We ran PBEsol+DMFT on NaSrRu2O6 (sodium strontium ruthenium oxide) in Pmc2_1, No. 26 and found that its largest paramagnetic-state d-shell local moment at long times is 1.444 μB and its highest instantaneous on-site magnetic moment of the d electrons is 2.057 μB.
When Co3Cu4Al7 intermetallic in P4/mmm, No. 123 is calculated with PBEsol+DMFT, the largest paramagnetic-state d-shell local moment at long times is 0.291 μB and the highest instantaneous on-site magnetic moment of the d electrons is 1.323 μB.
When a neutral Cu antisite on the Sc site (14-fold site) in Sc4Rh3Cu intermetallic in P4/mmm, No. 123 (32-atom cell) is calculated with PBEsol+DMFT, the largest paramagnetic-state d-shell local moment at long times is 0.025 μB and the highest instantaneous on-site magnetic moment of the d electrons is 1.177 μB.
We ran PBEsol+DMFT on a (100)-oriented surface of TaNb2Ge2 (tantalum niobium germanide) in P4/mbm, No. 127 (3.4 Å film) and found that its largest paramagnetic-state d-shell local moment at long times is 0.128 μB, its highest instantaneous on-site magnetic moment of the d electrons is 1.769 μB and its quasiparticle mass renormalisation is 1.088.
When a neutral missing Bi atom in Ti4SnBiN2 (titanium tin bismuth nitride) in P-6m2, No. 187 (32-atom cell) is calculated with PBEsol+DMFT, the largest paramagnetic-state d-shell local moment at long times is 0.166 μB and the highest instantaneous on-site magnetic moment of the d electrons is 1.578 μB.
We ran PBEsol+DMFT on CrFe5Pd2 intermetallic in I4/mmm, No. 139 and found that its largest paramagnetic-state d-shell local moment at long times is 1.498 μB, its highest instantaneous on-site magnetic moment of the d electrons is 2.266 μB and its quasiparticle mass renormalisation is 2.999.
We ran PBEsol+DMFT on the MnOF2 (010) surface in P2_1/c, No. 14 (9.8 Å film) and found that its largest paramagnetic-state d-shell local moment at long times is 4.702 μB and its highest instantaneous on-site magnetic moment of the d electrons is 4.737 μB.
We ran PBEsol+DMFT on Ti3IrO in Cmcm and found that its largest paramagnetic-state d-shell local moment at long times is 0.149 μB, its highest instantaneous on-site magnetic moment of the d electrons is 1.594 μB and its quasiparticle mass renormalisation is 1.196.
When Ni substituting for W in scheelite-type barium tungsten oxide in I4_1/a, No. 88 (1 in 8) is calculated with PBEsol+DMFT, the largest paramagnetic-state d-shell local moment at long times is 0.000 μB and the highest instantaneous on-site magnetic moment of the d electrons is 1.291 μB.
We ran PBEsol+DMFT on a (0001)-oriented surface of Ni3Ge2 (nickel germanide) in R-3m, No. 166 (6.1 Å film) and found that its largest paramagnetic-state d-shell local moment at long times is 0.069 μB, its highest instantaneous on-site magnetic moment of the d electrons is 1.005 μB and its quasiparticle mass renormalisation is 1.345.
We ran PBEsol+DMFT on a neutral F vacancy in Cs2CaMnF6 in Fm-3m (30-atom cell) and found that its largest paramagnetic-state d-shell local moment at long times is 4.925 μB and its highest instantaneous on-site magnetic moment of the d electrons is 4.933 μB.
We ran PBEsol+DMFT on LaIrCoP2 (lanthanum iridium cobalt phosphide) in I-4m2, No. 119 and found that its largest paramagnetic-state d-shell local moment at long times is 0.259 μB and its highest instantaneous on-site magnetic moment of the d electrons is 1.402 μB.